DFT results

Task: estimate the ωB97M-V//r²SCAN+rVV10 result for the reaction O-H* + Ru(C6H6)(chd) → O-Ru(C6H6)(chd·H)* (Ru(C6H6)(chd) = (benzene)(1,3-cyclohexadiene)ruthenium) at a full inhibitor layer of acetic acid (bound by AcOH + OH* → C2H3O2* + H2O; 0.7 per nm²) on SiOCH, modeled as methylated amorphous SiO2 with 2.8 Si-CH3 and 1.4 OH per nm² (1.45 nm² cell) (remark: not checked against measurements; a spectator ligand has slipped on or left its metal; from a constrained structure, not a true saddle; one patch of a glass that a learned potential made; the slab may have a lower form).
Answer: transition-state level, with the zero of energy at the separated reactants 1.63 eV, barrier height measured from the adsorbed state 2.31 eV and TS energy on the inhibited surface relative to that on the uninhibited surface, each at its best site 1.50 eV